Compound, Case, Functional, Remark, Stable charge across the gap of Si0.75Ge0.25 [e]
Si dangling bond (backed by two Ge and one Si) with As in place of the Si near the interface of HfO2/SiO2 on Si0.75Ge0.25(001) strained to Si, "0.6 Å into Si0.75Ge0.25 from interface 4, the lower-side (001) Si0.75Ge0.25–SiO2 interface", r2SCAN, one site in one model; shallow levels aren't counted, 0.00